- TiW2 (space group I4/mmm): PET-OMAD-S (machine-learned potential) V/N 15.7 Å3/atom
- TiGe2O6 (space group C222): revTPSS V/N 17.8 Å3/atom